## Mo((CH3)3CN)2(N(CH3)2)2 adsorbed on Mo(110) precovered with 4.6 CO per nm², slab cell with a surface area of 1.75 nm²
rev-vdW-DF2 results
shortest bond from adsorbate Mo to surface Mo: 2.66 Å
shortest bond from adsorbate N to surface Mo: 1.96 Å
longest C-C bond length within the adsorbate: 1.55 Å
longest Mo-N bond length within the adsorbate: 2.17 Å
longest C-N bond length within the adsorbate: 1.50 Å